First-principles data

Task: estimate the DFT-PBEsol result for AuCo<sub>7</sub> [Fm-3m].
Answer: volume 11.3 Å³ per atom